Relaxed structures from a DFT study of Cd on Zn's site at the Zn core of the 30° Shockley partial in ZnTe (F-43m)

They can include metastable forms and reference structures, such as a clean host or a free molecule. Learned potentials proposed many of the starting structures, and made any amorphous part.

The defect in the dipole's cell (CdTe288Zn287), relaxed in r2SCAN:
576
Lattice="23.1802 -21.2111 1.0321 21.8721 21.2111 -1.1864 0 0 17.2967" pbc="T T T"
Te 11.875 10.105 -0.562
Zn 14.381 10.983 -0.454
Zn 29.39 11.077 -0.527
Te 14.409 13.655 -0.45
Te 29.39 13.697 -0.493
Te 16.929 6.584 -0.387
Zn 26.927 7.531 -0.408
Te 19.41 10.123 -0.382
Te 26.908 10.163 -0.431
Zn 21.906 11.017 -0.377
Te 21.919 13.665 -0.356
Zn 16.925 14.519 -0.366
Zn 24.418 14.567 -0.386
Zn 24.518 3.981 -0.26
Te 24.454 6.62 -0.346
Zn 19.422 7.47 -0.349
Te 24.458 17.209 -0.315
Zn 19.503 18.087 -0.268
Te 22.052 3.08 -0.236
Zn 22.233 0.439 -0.064
Zn 29.653 0.509 -0.065
Te 19.772 -0.453 -0.045
Te 27.23 -0.456 -0.049
Zn 14.736 0.343 0.003
Te 24.938 -3.977 0.126
Zn 19.9 -3.095 0.111
Te 17.428 -3.98 0.172
Zn 27.428 -3.108 0.156
Te 30.051 -7.503 0.291
Te 32.566 -3.93 0.281
Te 15.008 -7.509 0.352
Zn 32.558 -6.625 0.377
Zn 12.473 -3.077 0.353
Zn 10.015 -6.622 0.588
Te 10 -4.019 0.64
Te 40.164 -4.035 0.743
Zn 35.102 -3.169 0.661
Zn 5.09 -3.089 0.807
Te 42.838 -0.466 0.905
Te 5.18 -0.442 0.928
Te 35.285 -0.491 1.04
Zn 2.736 0.458 1.026
Zn 40.385 0.451 0.961
Te 40.556 3.097 1.177
Zn 5.519 3.969 1.277
Zn 35.676 4.144 1.365
Te 35.669 6.746 1.419
Zn 8.107 7.458 1.487
Zn 33.124 0.743 1.592
Te 10.69 2.971 1.567
Te 33.175 3.3 1.609
Zn 30.653 7.594 1.613
Te 30.65 10.209 1.62
Zn 13.172 3.894 1.723
Te 13.152 6.568 1.676
Te 28.194 6.653 1.75
Te 15.648 10.115 1.72
Zn 25.653 11.044 1.739
Zn 28.154 14.587 1.685
Zn 28.226 4.024 1.829
Te 20.701 6.606 1.823
Zn 15.651 7.45 1.76
Zn 23.185 7.499 1.813
Te 23.164 10.142 1.783
Zn 18.15 10.993 1.777
Te 18.174 13.65 1.796
Te 25.659 13.681 1.765
Zn 20.678 14.544 1.812
Te 18.287 3.07 1.883
Te 25.784 3.088 1.912
Zn 20.766 3.958 1.908
Te 20.729 17.194 1.884
Zn 23.237 18.104 1.862
Zn 11.171 0.3 1.982
Te 23.504 -0.453 2.114
Te 30.93 -0.443 2.13
Zn 18.501 0.429 2.103
Zn 25.963 0.45 2.095
Te 16.054 -0.471 2.172
Te 26.154 -18.104 2.282
Zn 21.192 -17.21 2.309
Te 21.175 -3.976 2.282
Te 28.728 -3.975 2.345
Zn 16.168 -3.104 2.339
Zn 23.656 -3.098 2.271
Te 21.255 -14.564 2.388
Te 28.754 -14.58 2.406
Zn 23.763 -13.681 2.374
Te 23.777 -11.029 2.398
Zn 26.283 -10.16 2.42
Zn 18.786 -10.132 2.433
Te 18.753 -7.497 2.412
Te 26.269 -7.502 2.386
Zn 21.241 -6.619 2.366
Zn 28.773 -6.645 2.439
Zn 31.233 -3.121 2.393
Zn 16.311 -13.633 2.479
Te 31.3 -11.075 2.51
Te 16.29 -11.009 2.513
Zn 13.756 -6.64 2.53
Te 13.717 -4.026 2.483
Zn 33.807 -10.204 2.614
Te 33.821 -7.518 2.562
Zn 11.278 -10.133 2.679
Te 11.266 -7.519 2.722
Zn 36.343 -6.689 2.745
Te 36.396 -4.016 2.814
Zn 8.806 -3.098 2.845
Te 6.304 -3.997 2.945
Zn 38.929 -3.134 2.903
Te 8.861 -0.475 3.083
Te 39.088 -0.466 3.092
Zn 6.44 0.479 3.083
Zn 36.66 0.509 3.144
Zn 44.084 0.453 3.079
Te 1.484 -0.452 3.176
Te 6.777 3.107 3.444
Zn 39.356 4.019 3.352
Te 36.847 3.131 3.472
Zn 9.367 3.915 3.641
Zn 34.42 7.605 3.602
Te 9.353 6.585 3.674
Zn 31.882 4.141 3.79
Te 31.921 6.743 3.763
Zn 11.873 7.431 3.82
Te 11.88 10.115 3.765
Zn 29.39 11.078 3.797
Te 29.39 13.698 3.833
Te 14.509 3.048 3.941
Te 16.933 6.592 3.94
Zn 26.927 7.531 3.916
Te 19.412 10.126 3.944
Te 26.908 10.164 3.893
Zn 14.388 10.981 3.876
Zn 21.907 11.018 3.948
Te 14.416 13.65 3.881
Zn 24.42 14.568 3.937
Te 29.487 3.127 3.999
Zn 16.995 3.937 4.026
Te 24.454 6.621 3.978
Zn 19.427 7.474 3.979
Te 21.921 13.665 3.968
Zn 16.927 14.529 3.956
Te 24.459 17.209 4.007
Te 22.051 3.08 4.086
Zn 24.516 3.981 4.064
Zn 19.504 18.089 4.055
Te 12.356 -0.497 4.31
Te 19.779 -0.455 4.277
Te 27.23 -0.454 4.282
Zn 14.79 0.422 4.322
Zn 22.238 0.44 4.26
Zn 29.655 0.509 4.27
Te 24.937 -3.977 4.45
Zn 19.906 -3.096 4.436
Te 22.408 -18.109 4.462
Zn 24.929 -17.215 4.452
Te 25 -14.563 4.532
Te 22.502 -7.501 4.532
Zn 24.997 -6.63 4.537
Te 17.438 -3.987 4.501
Zn 27.427 -3.106 4.48
Te 17.521 -14.557 4.623
Zn 20.024 -13.67 4.558
Zn 27.521 -13.699 4.571
Te 20.026 -11.028 4.589
Te 27.539 -11.036 4.588
Zn 22.525 -10.148 4.559
Te 30.057 -7.506 4.616
Zn 17.494 -6.62 4.579
Te 32.579 -3.919 4.602
Zn 12.456 -3.105 4.635
Zn 30.057 -10.187 4.666
Zn 15.039 -10.137 4.689
Te 15.013 -7.516 4.682
Zn 32.563 -6.618 4.699
Te 12.535 -10.994 4.827
Zn 10.019 -6.639 4.908
Te 10.002 -4.029 4.979
Zn 35.121 -3.147 4.967
Te 40.163 -4.021 5.061
Zn 5.091 -3.091 5.125
Te 42.817 -0.463 5.222
Te 5.189 -0.444 5.237
Te 35.358 -0.454 5.274
Zn 2.744 0.459 5.345
Zn 40.36 0.45 5.272
Zn 10.046 0.3 5.406
Te 40.55 3.095 5.499
Zn 5.535 3.966 5.618
Zn 35.691 4.106 5.661
Te 35.676 6.715 5.731
Te 10.587 2.963 5.809
Zn 8.117 7.441 5.845
Zn 33.171 0.735 5.876
Te 33.182 3.293 5.929
Zn 30.651 7.596 5.941
Te 30.649 10.212 5.946
Te 13.128 6.515 6.002
Te 15.641 10.094 6.046
Zn 28.145 14.581 6.011
Zn 13.136 3.811 6.056
Te 20.703 6.605 6.148
Te 28.192 6.654 6.075
Zn 15.627 7.423 6.087
Zn 23.187 7.498 6.138
Te 23.163 10.14 6.108
Zn 18.143 10.987 6.101
Zn 25.651 11.04 6.063
Te 18.171 13.648 6.117
Te 25.653 13.675 6.089
Zn 20.676 14.543 6.136
Te 18.294 3.071 6.212
Te 25.783 3.089 6.237
Zn 20.771 3.958 6.234
Zn 28.225 4.025 6.155
Te 20.73 17.195 6.207
Zn 23.241 18.105 6.185
Te 23.504 -0.453 6.442
Te 30.969 -0.44 6.449
Zn 18.506 0.428 6.419
Zn 25.962 0.451 6.424
Te 16.058 -0.464 6.487
Te 26.165 -18.105 6.606
Zn 21.186 -17.21 6.631
Te 21.176 -3.978 6.609
Zn 16.156 -3.103 6.65
Zn 23.656 -3.098 6.596
Te 21.251 -14.565 6.711
Te 28.76 -14.583 6.738
Zn 23.759 -13.681 6.696
Te 23.775 -11.029 6.721
Zn 26.281 -10.158 6.742
Te 18.753 -7.501 6.739
Te 26.27 -7.5 6.708
Zn 21.24 -6.621 6.691
Te 28.733 -3.971 6.666
Zn 31.24 -3.12 6.714
Zn 16.31 -13.643 6.801
Te 31.303 -11.085 6.846
Te 16.291 -11.018 6.838
Zn 18.785 -10.136 6.758
Zn 13.753 -6.623 6.845
Zn 28.774 -6.641 6.758
Te 13.702 -4.009 6.8
Zn 33.805 -10.2 6.94
Te 33.82 -7.514 6.886
Zn 11.276 -10.125 7.008
Te 11.265 -7.511 7.052
Zn 36.341 -6.681 7.066
Te 36.393 -4.006 7.13
Zn 8.767 -3.061 7.149
Zn 38.929 -3.132 7.226
Te 6.287 -4.009 7.268
Te 39.093 -0.467 7.419
Zn 6.481 0.391 7.404
Zn 36.668 0.511 7.436
Zn 44.078 0.451 7.394
Te 1.486 -0.451 7.494
Te 8.874 -0.509 7.543
Zn 39.357 4.017 7.677
Te 6.763 3.054 7.78
Te 36.85 3.129 7.794
Zn 34.427 7.588 7.914
Zn 9.354 3.782 7.986
Te 9.362 6.504 8.015
Zn 31.887 4.133 8.111
Te 31.924 6.736 8.084
Zn 11.861 7.418 8.137
Te 11.876 10.103 8.085
Zn 29.388 11.078 8.122
Zn 26.925 7.531 8.241
Te 26.907 10.164 8.219
Zn 14.383 10.976 8.195
Te 14.413 13.647 8.198
Te 29.389 13.698 8.156
Te 14.494 3.009 8.268
Te 29.491 3.124 8.321
Zn 16.968 3.924 8.342
Te 16.929 6.583 8.262
Te 24.453 6.621 8.303
Zn 19.422 7.47 8.3
Te 19.41 10.123 8.266
Zn 21.906 11.017 8.271
Te 21.921 13.664 8.292
Zn 16.924 14.527 8.278
Zn 24.419 14.567 8.262
Te 24.459 17.208 8.332
Te 22.051 3.079 8.413
Zn 24.517 3.981 8.389
Zn 19.503 18.088 8.377
Te 12.34 -0.548 8.505
Te 19.77 -0.454 8.604
Te 27.244 -0.454 8.602
Zn 22.231 0.438 8.585
Zn 29.674 0.505 8.587
Zn 14.736 0.343 8.652
Te 22.405 -18.111 8.782
Zn 24.926 -17.217 8.77
Te 17.428 -3.982 8.82
Te 24.939 -3.978 8.773
Zn 19.9 -3.096 8.759
Zn 27.429 -3.108 8.802
Te 17.522 -14.559 8.948
Te 24.995 -14.564 8.854
Zn 20.024 -13.671 8.883
Zn 27.513 -13.695 8.891
Te 20.027 -11.029 8.913
Te 27.536 -11.032 8.91
Zn 22.526 -10.149 8.884
Te 22.503 -7.502 8.856
Te 30.055 -7.499 8.938
Zn 17.489 -6.616 8.902
Zn 24.999 -6.631 8.86
Te 32.579 -3.921 8.926
Zn 30.051 -10.175 8.985
Zn 15.037 -10.135 9.01
Te 15.008 -7.512 9
Zn 32.563 -6.619 9.024
Zn 12.473 -3.076 9.002
Te 12.537 -11.006 9.145
Zn 10.013 -6.62 9.237
Te 10 -4.018 9.289
Zn 35.119 -3.148 9.286
Te 40.162 -4.023 9.383
Zn 5.091 -3.089 9.455
Te 42.819 -0.463 9.543
Te 35.357 -0.454 9.553
Te 5.183 -0.442 9.574
Zn 40.361 0.45 9.598
Zn 2.739 0.458 9.67
Te 40.551 3.094 9.824
Zn 5.519 3.969 9.925
Zn 35.692 4.103 9.986
Te 35.676 6.713 10.053
Zn 8.107 7.456 10.134
Zn 33.177 0.728 10.203
Te 10.69 2.971 10.216
Te 33.183 3.288 10.255
Te 13.152 6.568 10.325
Zn 30.652 7.593 10.26
Te 30.649 10.209 10.268
Zn 28.153 14.587 10.334
Zn 13.172 3.894 10.371
Te 28.193 6.652 10.398
Zn 15.651 7.45 10.41
Te 15.647 10.115 10.371
Te 23.163 10.143 10.432
Zn 18.15 10.994 10.423
Zn 25.652 11.045 10.388
Te 18.174 13.65 10.438
Te 25.658 13.682 10.414
Te 18.287 3.07 10.532
Zn 28.228 4.022 10.476
Te 20.7 6.606 10.472
Zn 23.184 7.499 10.462
Zn 20.678 14.544 10.459
Te 20.729 17.195 10.528
Zn 23.238 18.104 10.507
Zn 11.172 0.3 10.63
Te 25.785 3.087 10.56
Zn 20.765 3.958 10.556
Zn 25.965 0.45 10.74
Te 16.053 -0.471 10.82
Te 23.507 -0.453 10.761
Te 30.974 -0.444 10.776
Zn 18.5 0.429 10.751
Te 26.155 -18.105 10.929
Te 21.175 -3.978 10.93
Zn 23.656 -3.098 10.918
Zn 21.188 -17.21 10.955
Te 21.251 -14.565 11.036
Zn 23.76 -13.682 11.021
Te 23.775 -11.031 11.046
Te 26.268 -7.502 11.033
Zn 21.24 -6.621 11.014
Te 28.729 -3.975 10.99
Zn 16.168 -3.105 10.987
Zn 31.235 -3.126 11.036
Te 28.754 -14.58 11.054
Zn 16.309 -13.642 11.124
Zn 26.281 -10.161 11.067
Zn 18.784 -10.136 11.08
Te 18.752 -7.501 11.06
Zn 28.773 -6.645 11.085
Te 13.716 -4.026 11.131
Te 31.3 -11.077 11.158
Te 16.289 -11.017 11.159
Te 33.82 -7.521 11.209
Zn 13.755 -6.641 11.177
Zn 33.807 -10.206 11.261
Zn 11.276 -10.132 11.323
Te 11.265 -7.518 11.369
Zn 36.341 -6.69 11.385
Te 36.392 -4.017 11.445
Zn 8.806 -3.097 11.495
Zn 38.927 -3.135 11.55
Te 6.303 -3.997 11.593
Te 8.861 -0.474 11.732
Te 39.09 -0.469 11.744
Zn 6.439 0.479 11.732
Zn 36.666 0.51 11.722
Zn 44.087 0.454 11.709
Te 1.487 -0.452 11.816
Zn 39.356 4.018 12.001
Te 6.777 3.107 12.092
Te 36.849 3.125 12.121
Zn 34.421 7.602 12.228
Zn 9.367 3.914 12.29
Te 9.353 6.585 12.322
Zn 31.888 4.136 12.435
Te 31.923 6.738 12.406
Te 11.88 10.115 12.413
Zn 29.39 11.078 12.445
Zn 11.873 7.431 12.468
Te 26.908 10.164 12.542
Zn 14.385 10.988 12.525
Te 14.411 13.658 12.529
Te 29.39 13.698 12.481
Te 14.509 3.048 12.589
Te 29.493 3.123 12.645
Te 16.933 6.593 12.589
Te 24.454 6.621 12.626
Zn 19.426 7.475 12.627
Zn 26.927 7.531 12.563
Te 19.411 10.127 12.591
Zn 21.906 11.019 12.596
Te 21.919 13.666 12.617
Zn 16.927 14.52 12.6
Zn 24.419 14.568 12.586
Te 22.05 3.08 12.734
Zn 16.995 3.937 12.675
Zn 24.516 3.981 12.711
Te 24.457 17.21 12.655
Zn 19.506 18.088 12.701
Te 19.779 -0.455 12.925
Te 27.238 -0.455 12.923
Zn 22.238 0.44 12.906
Zn 29.666 0.503 12.907
Te 12.356 -0.497 12.959
Zn 14.789 0.422 12.971
Te 22.407 -18.109 13.106
Zn 24.928 -17.216 13.098
Te 17.438 -3.988 13.148
Te 24.937 -3.977 13.097
Zn 19.907 -3.096 13.084
Zn 27.428 -3.107 13.126
Te 24.998 -14.565 13.179
Zn 20.023 -13.67 13.208
Zn 27.519 -13.702 13.218
Te 20.026 -11.028 13.237
Te 27.535 -11.04 13.236
Zn 22.525 -10.149 13.207
Te 22.502 -7.501 13.18
Zn 17.494 -6.62 13.226
Zn 24.997 -6.63 13.184
Te 32.556 -3.949 13.249
Te 17.521 -14.558 13.272
Zn 30.053 -10.195 13.314
Zn 15.039 -10.138 13.334
Te 15.014 -7.517 13.329
Te 30.048 -7.517 13.264
Zn 32.553 -6.64 13.348
Zn 12.456 -3.105 13.283
Te 12.535 -10.996 13.466
Zn 10.019 -6.639 13.555
Te 10.002 -4.029 13.627
Zn 35.092 -3.191 13.591
Te 40.167 -4.033 13.7
Te 35.233 -0.499 13.743
Zn 5.09 -3.09 13.774
Te 42.843 -0.465 13.858
Te 5.187 -0.444 13.884
Zn 40.393 0.453 13.907
Zn 2.742 0.459 13.99
Zn 10.045 0.3 14.055
Te 40.552 3.098 14.149
Zn 5.534 3.965 14.266
Zn 35.688 4.136 14.298
Te 35.671 6.74 14.368
Zn 33.122 0.743 14.479
Te 10.587 2.963 14.458
Zn 8.117 7.44 14.494
Te 33.186 3.296 14.579
Zn 30.654 7.595 14.584
Te 30.651 10.211 14.592
Zn 13.135 3.812 14.705
Te 13.127 6.516 14.65
Te 28.194 6.653 14.721
Zn 15.626 7.426 14.735
Te 15.639 10.098 14.694
Zn 18.142 10.987 14.75
Zn 25.651 11.04 14.712
Te 25.652 13.675 14.737
Zn 28.144 14.581 14.66
Zn 28.226 4.024 14.798
Te 20.703 6.606 14.796
Zn 23.187 7.498 14.786
Te 23.163 10.141 14.756
Te 18.169 13.646 14.766
Zn 20.675 14.543 14.784
Zn 23.239 18.105 14.834
Te 18.295 3.071 14.86
Te 25.783 3.088 14.883
Zn 20.771 3.959 14.882
Te 20.728 17.195 14.855
Te 16.059 -0.464 15.136
Te 23.504 -0.452 15.087
Te 30.951 -0.449 15.103
Zn 18.506 0.428 15.067
Zn 25.962 0.45 15.063
Zn 23.657 -3.098 15.244
Te 26.163 -18.105 15.253
Zn 21.188 -17.209 15.278
Zn 23.761 -13.681 15.343
Zn 21.241 -6.619 15.339
Te 21.176 -3.976 15.257
Te 28.726 -3.975 15.315
Zn 16.156 -3.102 15.297
Te 21.253 -14.564 15.36
Te 28.759 -14.584 15.386
Zn 16.311 -13.636 15.448
Te 23.775 -11.029 15.369
Zn 26.281 -10.16 15.39
Zn 18.787 -10.132 15.405
Te 18.753 -7.498 15.387
Te 26.267 -7.502 15.356
Zn 28.771 -6.645 15.407
Te 13.702 -4.009 15.447
Zn 31.233 -3.13 15.362
Te 31.303 -11.086 15.494
Te 16.292 -11.011 15.485
Te 33.821 -7.515 15.536
Zn 13.753 -6.623 15.492
Zn 33.806 -10.2 15.589
Zn 11.278 -10.128 15.65
Te 11.266 -7.513 15.698
Zn 36.338 -6.662 15.714
Te 36.383 -3.98 15.778
Zn 8.766 -3.061 15.798
Te 6.285 -4.008 15.917
Zn 38.945 -3.158 15.871
Cd 36.616 0.505 16.032
Zn 44.083 0.451 16.043
Te 1.49 -0.451 16.143
Te 39.202 -0.511 16.059
Zn 6.478 0.39 16.053
Te 8.872 -0.509 16.192
Zn 39.383 4.05 16.329
Te 6.762 3.054 16.429
Te 36.857 3.263 16.461
Zn 9.353 3.782 16.635
Zn 34.425 7.596 16.562
Te 9.362 6.504 16.664
Te 31.924 6.739 16.731
Zn 31.883 4.137 16.759
Zn 11.861 7.418 16.786
Te 14.494 3.009 16.917
Te 29.488 3.127 16.967
Zn 16.968 3.924 16.99
Te 12.339 -0.549 17.153
Te 22.405 -18.11 17.43
Zn 24.927 -17.217 17.419
Te 24.996 -14.564 17.502
Zn 20.037 -13.657 17.532
Zn 27.514 -13.696 17.54
Zn 22.531 -10.144 17.532
Te 22.505 -7.498 17.505
Zn 24.999 -6.63 17.509
Te 17.535 -14.531 17.597
Te 20.033 -11.018 17.562
Te 27.535 -11.034 17.558
Zn 30.05 -10.178 17.633
Zn 17.49 -6.614 17.55
Zn 15.037 -10.132 17.658
Te 12.537 -10.999 17.793
